First-principles data

gaseous SiFClBr2, name: dibromochlorofluorosilane by ωB97X-D3(BJ) -> Hirshfeld partial charge on silicon 0.37 e, Hirshfeld partial charge on fluorine -0.18 e, Hirshfeld partial charge on chlorine -0.08 e, Hirshfeld partial charge on each bromine atom -0.06 e
3R-molybdenum disulfide [R3m], substitutional Sb on the S site, substitutional site 3a, coordination number 3 with Mo ligands, mean bond length at the site 2.40 Å by r²SCAN+rVV10 with HSE06 band edges + a hydrogenic model with r²SCAN's band mass (remark: this method missed its lab check) -> (0/-) acceptor level above the valence band 0.08 eV, (0/-) acceptor level below the conduction band 1.34 eV